First-principles data

Within DFT (HSE06), LiMnFe₂O₄ [#1] (start: HSE06) is found to have an Eg (HSE06 starting point for G₀W₀) of 1.20 eV.
Within DFT (PBE), SrN2 [Pa-3] is found to have an E_f of -0.32 eV per atom.
Within DFT (r2SCAN), Na(NH3)BH4 [Cc] is found to have a calculated band gap of 5.87 eV.
Within DFT (r2SCAN), Co₆Fe₃Ge₃O₁₆ [#5] is found to have a mean atomic volume of 10.3 Å^3/atom.
Li₂AlTaO₅ [#129] was studied in hybrid DFT (HSE06), where its calculated band gap equals 5.92 eV.
LaIrI [#194] was studied in r2SCAN+rVV10, where its mean atomic volume equals 31.8 Å^3/atom.
SrAgSeF [#129] was studied in DFT (r2SCAN), where its mean atomic volume equals 20.2 Å^3/atom.
Gd₂Sb [#139] was studied in DFT (PBE), where its net spin moment equals 5.08 μB per atom.